crystal; symmetry; functional; volume [Å³/atom]
As₆Ba₃Cu₂MgMn₆Te₂; No. 44; DFT-r2SCAN; 24